Simulation summary

HfTa3C4 (space group Pm-3m); PET-OMAD-S (machine-learned potential); average volume per atom 11.2 Å³/atom
Mg2CdIn2SiO8 (space group Cm), +1.6% biaxial strain in the (001) plane; rSCAN; orientationally averaged effective hole mass (harmonic average) 2.404 mₑ; E_strained − E_unstrained 4.090 meV/atom; ⟨σ_∥⟩ (tension positive) 3.625 GPa
In6P5N (space group P31m); DFT-HSE06; calculated E_g 0.73 eV
B2NP (space group P-6m2); vdW-DF (remark: doubtful); orientationally averaged effective hole mass (harmonic average) 0.160 mₑ
S2SiO6 (space group P21/c), in the Se2SiO6 lattice; HSE06@PBE; calculated minimum direct energy gap 6.869 eV
Zn2SSe (space group P-4m2); r2SCAN+D3(BJ); average volume per atom 20.6 Å³/atom
Al2Nb3Ti3C4 (space group P3m1); MS2; density of states N(E) averaged over approximately E_F ± 0.4 eV 0.345 states/eV per atom
InGaAsSb (space group I-4m2); DFT-PBEsol; average volume per atom 28.4 Å³/atom
Mo2ZnCdO8 (space group P2), biaxial ε_∥ = +0.8%, (100) plane; DFT-PBEsol; average volume per atom 11.7 Å³/atom
SnTiBa2O6 (space group Fm-3m); DFT-PBE; calculated minimum direct energy gap 2.705 eV
PbLi (space group Fd-3m); DFT-r2SCAN (remark: doubtful); Fermi velocity averaged over the Fermi surface 6.653 10⁵ m/s
GaBPSb (space group R3m); PET-OMAD-S (machine-learned potential); lowest optical-branch frequency at the BZ center (negative for an imaginary mode) 82.02 cm⁻¹
SnC (space group P63mc), ε_[1-100] = -0.8%, uniaxial; PET-MAD-S 1.6 (machine-learned potential); E_strained − E_unstrained 0.720 meV/atom; σ_uniaxial (tensile > 0) -1.802 GPa
Laves phase Bi2Rb, biaxial ε_∥ = +2%, (001) plane; PET-OMat-S (machine-learned potential); average volume per atom 38.8 Å³/atom
Sn3TiS3Se5 (space group P3m1), biaxial ε_∥ = +0.5%, (0001) plane; PBE+D3(BJ) (remark: doubtful: the gap is so narrow that the bands may be inverted); orientationally averaged effective hole mass (harmonic average) 0.819 mₑ
Sn6C5Ge (space group P3m1), pressure: 4 GPa; PBE+D3; calculated E_g 0.00 eV